short-circuited capacitor of tetragonal P4mm KNbO$_{3}$(001) with Ni-terminated NiAl(001) electrodes, 16 cation planes thick, ending in NbO2 below and KO above, CsCl-type NiAl strained to fit the film, abrupt single-domain model, polarized toward the top interface, reached by spontaneous reversal from the opposite polarity, planes counted from the interface that the polarization points away from by r²SCAN+rVV10 (remark: not checked against measurements) -> out-of-plane polar cation-anion offset in cation plane 13 0.15 Å, out-of-plane polar cation-anion offset in cation plane 14 0.08 Å, out-of-plane polar cation-anion offset in cation plane 15 0.17 Å, out-of-plane polar cation-anion offset in cation plane 16 -0.17 Å